ωB97M-V/SMD//B3LYP-D4 with no outer waters gives the aqueous [Cu(C10H8N2)(H2O)2]⁺ ion (distorted tetrahedral, singlet, ligand bound by 2 ring N; ligand, in any protonation state: 2,2′-bipyridine) an IAO partial charge of Cu of 0.75 e, an intrinsic atomic orbital charge on the 2,2′-bipyridine ligand of 0.13 e, a ⟨q_IAO⟩ of the H₂O ligands of 0.06 e and an intrinsic atomic orbital (IAO) charge of the most positive hydrogen of 0.428 e. ωB97M-V/SMD//B3LYP-D4 with no outer waters gives aqueous [Cu(NH3)3(H2O)3]³⁺ (octahedral, singlet) an IAO partial charge of Cu of 1.52 e, an IAO fragment charge averaged over the NH3 ligands of 0.40 e, a ⟨q_IAO⟩ of the H₂O ligands of 0.10 e and an intrinsic atomic orbital (IAO) charge of the most positive hydrogen of 0.459 e.